Simulation summary

[RPBE] Ni₂Si [#62], vacancy-mediated Si self-diffusion jump, jump distance 3.11 Å, fractional displacement (-0.5, 0, 0.27) (remark: not checked against measurements; may depend on the cell's size): migration energy Em = 1.90 eV
[PBEsol] W₅Si₃ [#140], vacancy-mediated W self-diffusion jump, migration between symmetry-equivalent W sites at Wyckoff position 16k, jump length 2.87 Å, vector (0.15, 0, -0.5) in lattice coordinates (remark: not checked against measurements): migration energy Em = 3.32 eV
[RPBE] W [#229], vacancy-mediated jump of one Ga solute atom into an adjacent vacant W site, jump distance 2.74 Å, fractional displacement (0.5, 0.5, 0.5) (remark: not checked against measurements): migration energy Em = 0.21 eV
[r²SCAN] TiSi₂ [#70], vacancy-mediated Ti self-diffusion jump, jump length 3.19 Å, fractional displacement (0.25, 0.25, -0.25), axes set so that a < b < c (remark: not checked against measurements): migration energy Em = 3.84 eV
[RPBE] Ti₅Si₃ [#193], vacancy-mediated Si self-diffusion jump, jump distance 3.02 Å, fractional displacement (-0.22, 0, 0.5) (remark: not checked against measurements; not relaxed in its magnetic state): migration energy Em = 2.10 eV
[PBEsol] Ag [#225], vacancy-mediated jump of one Pd solute atom into an adjacent vacant Ag site, jump distance 2.9 Å, fractional displacement (0, 0.5, 0.5) (remark: not checked against measurements): migration energy Em = 1.01 eV
[r²SCAN] ZrSi₂ [#63], vacancy-mediated Zr self-diffusion jump, jump distance 3.67 Å, fractional displacement (0, 0, -1) (remark: not checked against measurements): migration energy Em = 5.24 eV
[PBEsol] Ru₂Al₃ [#139], vacancy-mediated Al self-diffusion jump, 2.7 Å hop from the Al 4e site to a symmetry-equivalent site, Δr = (-0.5, -0.5, -0.11) in fractional coordinates (remark: not checked against measurements): migration energy Em = 0.82 eV
[PBEsol] Al₂Lu [#227], vacancy-mediated Al self-diffusion jump, jump distance 2.72 Å, fractional displacement (0.25, 0, 0.25) (remark: not checked against measurements): migration energy Em = 0.69 eV
[PBEsol] Al₂Ti [#65], vacancy-mediated Ti self-diffusion jump, 3.78 Å hop, jump vector (0, -0.31, 0) in fractional coordinates, a < b (remark: not checked against measurements; may depend on the cell's size; another atom leaves its site on the way): migration energy Em = 6.38 eV
[RPBE] Rh [Fm-3m], jump of one solute Ga atom into a neighboring Rh vacancy, 2.69 Å jump with fractional vector 0, 0.5, 0.5 (remark: not checked against measurements): migration energy Em = 0.50 eV
[r²SCAN] Al₃Nb [#139], vacancy-mediated Nb self-diffusion jump, D0_22 structure, jump vector (-1, 0, 0) in fractional coordinates, jump length 3.83 Å (remark: not checked against measurements; another atom leaves its site on the way): migration energy Em = 7.53 eV